{"compound": "CuAg2Na2Cl6", "space_group": "C2/m", "method": "r²SCAN", "spacing between the uppermost valence band and the next one of like spin [eV]": 0.15}
{"compound": "Tl5S2Br", "space_group": "I4/mcm", "method": "r²SCAN+rVV10", "Br quadrupolar coupling constant C_Q (absolute value) [MHz]": 34.7, "position of the highest-frequency peak in the bromine NQR spectrum [MHz]": 17.4}
{"compound": "LiSiBO4", "space_group": "I-4", "method": "r²SCAN + spin-orbit coupling", "spin splitting of the valence band [meV]": 0.00, "conduction-electron spin splitting [meV]": 0.00}
{"compound": "CuNiSb2", "space_group": "P-3m1", "method": "r²SCAN", "ħω_p (intraband, unscreened) [eV]": 6.22, "lowest of the three principal unscreened plasma energies [eV]": 5.18, "lowest plasmon frequency [eV]": 16.44, "plasmonic quality factor −ε_1/ε_2 at 633 nm": 0.78, "absorptance averaged over the solar spectrum in the opaque limit [%]": 31, "visible transmittance T_vis at a film thickness of 10 nm [%]": 24}
{"compound": "Cu4Y3B4C3", "space_group": "I4/mmm", "method": "r²SCAN", "yttrium 4d occupation number per atom": 1.9, "normalized first moment of the occupied Y 4d projected density of states about E_F [eV]": -3.44, "copper 3d occupation number per atom": 9.6, "normalized first moment of the occupied Cu 3d projected density of states about E_F [eV]": -3.50, "boron 2p occupation number per atom": 2.7, "normalized first moment of the occupied B 2p projected density of states about E_F [eV]": -4.36}
{"compound": "Sr2Pt3AgSi4", "space_group": "P-4m2", "method": "r²SCAN", "electronic DOS at the Fermi energy [per eV per atom]": 0.40}
{"compound": "NiMn2Fe3(PO4)6", "space_group": "P1", "method": "HSE06", "largest unsigned sphere-projected magnetic moment among iron sites [μ_B]": 4.00, "largest unsigned sphere-projected magnetic moment among manganese sites [μ_B]": 3.49, "largest unsigned sphere-projected magnetic moment among nickel sites [μ_B]": 1.08}
{"compound": "Ag5Mg12Ba2", "space_group": "R-3m", "method": "r²SCAN", "real permittivity ε′ at 633 nm": -14, "imaginary permittivity ε″ at 633 nm": 17}
{"compound": "AlMn5", "space_group": "Cmmm", "method": "r²SCAN", "magnetization [T]": 0.28, "spin polarization at E_F [%]": -11}
{"compound": "Na2Hg(CO3)2", "space_group": "R-3", "method": "r²SCAN", "r2SCAN band gap before spin-orbit correction [eV]": 2.18}
{"compound": "Ho5Si3C", "space_group": "P63/mcm", "method": "r²SCAN", "reflectance at 450 nm [%]": 43, "reflectance at 550 nm [%]": 46, "reflectance at 633 nm [%]": 42, "reflectance at 650 nm [%]": 41}
{"compound": "Pt9Fe2V", "space_group": "P4/mmm", "method": "r²SCAN", "remark": "metallic, and in good metals electrons carry most of the heat", "bulk modulus divided by modulus of rigidity": 2.47, "longitudinal sound velocity [km s⁻¹]": 4.64, "shear wave velocity [km s⁻¹]": 2.38, "average sound velocity [km s⁻¹]": 2.66, "Debye temperature [K]": 324, "κ_L,min [W/(m K)]": 0.87}